{"compound": "one Ni atom filling a single Al vacancy 2.2 Å beneath the Al/Rh-terminated (110) facet of RhAl", "method": "r²SCAN+rVV10 on rescaled rev-vdW-DF2 geometries", "remark": "the same calculation in rev-vdW-DF2 missed its lab check on pure metals", "substitution energy relative to bulk Al and ferromagnetic bulk Ni [eV]": 2.50, "ΔE_seg (this site minus the equivalent site at 4.3 Å depth) [eV]": 0.10}
{"compound": "one Rh atom filling a single Al vacancy 2.1 Å beneath the Al/Ni-terminated (110) facet of NiAl", "method": "BEEF-vdW on rescaled rev-vdW-DF2 geometries", "remark": "the same calculation in rev-vdW-DF2 missed its lab check on pure metals", "Rh-for-Al substitution energy vs. solid rhodium and aluminum [eV]": 1.11, "ΔE_seg (this site minus the equivalent site at 4.2 Å depth) [eV]": 0.01}
{"compound": "Cl substituting for one Mo atom in the first layer of the Mo(110) surface", "system": "Cl relaxes off the site", "method": "RPBE on rescaled rev-vdW-DF2 geometries", "remark": "the same calculation in rev-vdW-DF2 missed its lab check on pure metals", "formation energy of substitutional Cl on the Mo site relative to HCl(g) − 1/2 H2(g) and Mo(s) [eV]": -0.56, "ΔE_seg (this site minus the equivalent site at 4.4 Å depth) [eV]": -4.80}
{"compound": "Cu_Ta in TaSi2(10-12) (Si-terminated, site depth 0.8 Å)", "method": "RPBE on rescaled rev-vdW-DF2 geometries", "remark": "the same calculation in rev-vdW-DF2 missed its lab check on pure metals", "Cu-for-Ta substitution energy vs. solid copper and tantalum [eV]": 1.58, "ΔE_seg (this site minus the equivalent site at 4.2 Å depth) [eV]": -1.67}
{"compound": "Ga in place of one Ni atom in the top plane of the ferromagnetic Ni(111) surface", "method": "rev-vdW-DF2", "remark": "this method missed its lab check on pure metals", "E_f(Ga_Ni) vs. GaH3(g) − 3/2 H2(g) and FM solid Ni [eV]": -3.07, "ΔE_seg (this site minus the equivalent site at 4.0 Å depth) [eV]": -0.61}
{"compound": "N in place of one Al atom 2.7 Å below the Al-terminated γ-TiAl(110) surface", "system": "indices of the four-atom cell, N relaxes off the site", "method": "r²SCAN+rVV10 on rescaled rev-vdW-DF2 geometries", "remark": "the same calculation in rev-vdW-DF2 missed its lab check on pure metals; the slab may have a lower magnetic state; metastable, as a structure with a displaced host atom lies lower", "ΔE_sub (N from NH3(g) − 3/2 H2(g), Al to Al(s)) [eV]": 0.84, "ΔE_seg (this site minus the equivalent site at 5.5 Å depth) [eV]": -0.13}
{"compound": "one N atom filling a single Co vacancy 4.3 Å beneath the Co/Si-terminated (100) facet of CoSi", "system": "N relaxes off the site", "method": "r²SCAN+rVV10 on rescaled rev-vdW-DF2 geometries", "remark": "the same calculation in rev-vdW-DF2 missed its lab check on pure metals; the slab may have a lower magnetic state; the clean slab may be magnetic", "E_f(N_Co) vs. NH3(g) − 3/2 H2(g) and FM solid Co [eV]": 4.10}
{"compound": "Sc incorporated at one Si lattice site in the uppermost plane of the Si-terminated (111) facet of C54 TiSi2", "system": "axes a < b < c", "method": "BEEF-vdW on rescaled rev-vdW-DF2 geometries", "remark": "the same calculation in rev-vdW-DF2 missed its lab check on pure metals; the clean surface is partly reconstructed", "Sc-for-Si substitution energy vs. solid scandium and silicon [eV]": 0.10, "ΔE_seg (this site minus the equivalent site at 4.4 Å depth) [eV]": -0.90}
{"compound": "N in place of one Nb atom 2.2 Å below the Nb(110) surface", "system": "N relaxes off the site", "method": "RPBE on rescaled rev-vdW-DF2 geometries", "remark": "the same calculation in rev-vdW-DF2 missed its lab check on pure metals; metastable, as a structure with a displaced host atom lies over 1 eV lower", "ΔE_sub (N from NH3(g) − 3/2 H2(g), Nb to Nb(s)) [eV]": 1.31, "ΔE_seg (this site minus the equivalent site at 4.6 Å depth) [eV]": 0.20}
{"compound": "single O dopant replacing a host atom 0.7 Å under the Ru(10-10) surface", "system": "O relaxes off the site", "method": "RPBE on rescaled rev-vdW-DF2 geometries", "remark": "the same calculation in rev-vdW-DF2 missed its lab check on pure metals; metastable, as the impurity lies lower away from the site", "O-for-Ru substitutional energy with μ(O) = E(H2O, gas) − E(H2, gas) and μ(Ru) = E(solid Ru) per atom [eV]": 1.47, "ΔE_seg (this site minus the equivalent site at 4.6 Å depth) [eV]": -2.54}
{"compound": "Mo_Si in ScSi(010) (Sc-terminated, site depth 0.4 Å)", "system": "axes c < a < b", "method": "BEEF-vdW on rescaled rev-vdW-DF2 geometries", "remark": "the same calculation in rev-vdW-DF2 missed its lab check on pure metals; run without spin, though it may be magnetic", "Mo-for-Si substitution energy vs. solid molybdenum and silicon [eV]": 2.97, "ΔE_seg (this site minus the equivalent site at 5.4 Å depth) [eV]": -0.19}
{"compound": "Si_Ni antisite 3.8 Å below the Si-terminated NiSi2(111) surface", "method": "rev-vdW-DF2", "remark": "this method missed its lab check on pure metals", "energy to replace one nickel atom with silicon, using solid silicon and ferromagnetic solid nickel as reservoirs [eV]": 2.96}